formula & system & theory & remark & intrinsic-atomic-orbital (IAO) charge of O (ground state) [e] \\
\hline
amorphous HfO2 on amorphous InGaZn4O7 & O atom (bonded to 3 Hf at 2.02 to 2.23 Å; 0.6 Å from the defect's centre; 3.7 Å into the amorphous HfO2 from the interface) at an O vacancy (charge +2; 3.7 Å into the amorphous HfO2 from the interface) in a stack & hybrid DFT (HSE06) & one small model of the interface; includes a wider rearrangement of the stack; atoms move off their sites; the defect has rebonded away from its first site & -0.78 \\
HfO2/SiO2 on Si0.75Ge0.25(001) strained to Si & O atom (bonded to 2 Si at 1.62 to 1.63 Å with an angle of 149°; 2.7 Å from the defect's centre; at the Si0.75Ge0.25/SiO2 interface at the channel's lower face) at a Si dangling bond (backed by two Ge and one O) with added CH3 (charge 0; 1.1 Å into the amorphous SiO2 from the Si0.75Ge0.25/SiO2 interface at the channel's lower face) in a stack & hybrid DFT (HSE06) & one small model of the interface; the alloy is an ordered stand-in & -0.90 \\
a-Al2O3/a-InGaZnO4 stack & O atom (bonded to 1 H at 0.99 Å, 1 Ga at 1.91 Å and 1 Zn at 1.98 Å; bonded to the added H; 1.5 Å into the amorphous InGaZnO4 from the interface) at Fe on Ga's site with added H (charge +1; spin moment 5 μB; 1.6 Å into the amorphous InGaZnO4 from the interface) in a stack & hybrid DFT (HSE06) & one small model of the interface & -0.85 \\
Si4O5N2/Si(001) & O atom (bonded to 2 Si at 1.60 to 1.61 Å with an angle of 142°; 3.5 Å from the defect's centre; 4.2 Å into the amorphous Si4O5N2 from the other interface) at an N dangling bond (backed by two Si) with O in place of the N (charge 0; 3.6 Å into the amorphous Si4O5N2 from the interface) in a stack & hybrid DFT (HSE06) & one small model of the interface & -0.91 \\
amorphous InGaZnO4 with an amorphous SiO2 overlayer (model #2) & O atom (bonded to 2 Si at 1.72 to 1.73 Å and 1 In at 2.19 Å; 4.6 Å from the defect's centre; 0.3 Å into the amorphous SiO2 from the interface) at an O vacancy (charge +2; 2.9 Å into the amorphous SiO2 from the interface) in a stack & hybrid DFT (HSE06) & one small model of the interface; includes a wider rearrangement of the stack; atoms move off their sites & -0.85 \\
a-Al2O3/a-SiO2 stack & O atom (bonded to 2 Al at 1.68 to 1.70 Å with an angle of 164°; 3.0 Å from the defect's centre; 4.8 Å into the amorphous Al2O3 from the interface) at an O vacancy with added 2 H (charge 0; 2.2 Å into the amorphous Al2O3 from the interface) in a stack & hybrid DFT (HSE06) & one small model of the interface & -0.94 \\
HfO2 on Si(001) & O atom (bonded to 2 Hf at 1.97 Å with an angle of 148°; 1.0 Å from the defect's centre; 2.6 Å into the amorphous HfO2 from the interface) at an O vacancy (charge +2; 2.7 Å into the amorphous HfO2 from the interface) in a stack & hybrid DFT (HSE06) & one small model of the interface; includes a wider rearrangement of the stack; atoms move off their sites & -0.76 \\
ZrO2 on SiO2/Si(001) & O atom (bonded to 3 Zr at 1.94 to 2.27 Å; 2.5 Å from the defect's centre; 3.4 Å into the amorphous ZrO2 from the SiO2/ZrO2 interface nearest the channel's lower face) at interstitial O (charge -2; 3.2 Å into the amorphous ZrO2 from the SiO2/ZrO2 interface nearest the channel's lower face) in a stack & hybrid DFT (HSE06) & one small model of the interface; includes a wider rearrangement of the stack & -0.74 \\
Al2O3 on Ga-terminated GaSb(001) & O atom (bonded to 1 Al at 1.81 Å and 2 Ga at 1.89 to 1.95 Å; 0.5 Å into the amorphous Al2O3 from the interface) in a stack & hybrid DFT (HSE06) & one small model of the interface & -0.79 \\
monoclinic HfO2(001) on amorphous SiO2 & O atom (bonded to 1 H at 1.03 Å, 1 Si at 1.63 Å and 1 Hf at 2.17 Å; bonded to the added H; 0.8 Å into the amorphous SiO2 from the interface) at interstitial H (charge +1; 0.6 Å into the amorphous SiO2 from the interface) in a stack & hybrid DFT (HSE06) & one small model of the interface & -0.80 \\
slab of Al0.25Ga0.75N with SiO2-covered polar faces & O atom (bonded to 1 Si at 1.66 Å; 2.6 Å from the defect's centre; 1.8 Å into the amorphous SiO2 from the interface at the N face (000-1) of Al0.25Ga0.75N) at an N dangling bond (backed by three Ga) with added H (charge +1; spin moment 1 μB; 0.4 Å into the Al0.25Ga0.75N from the interface at the N face (000-1) of Al0.25Ga0.75N) in a stack & hybrid DFT (HSE06) & one small model of the interface; its carriers may lie in a trap of the stack's own & -0.55 \\
Si3N4 with an overlayer of SiO2 & O atom (bonded to 2 Si at 1.61 Å with an angle of 149°; 4.4 Å from the defect's centre; 3.8 Å into the amorphous SiO2 from the interface) at a Si dangling bond (backed by two N and one O) with added O (charge -1; 0.1 Å into the amorphous Si3N4 from the interface) in a stack & hybrid DFT (HSE06) & one small model of the interface; a lower structure may be missing & -0.92 \\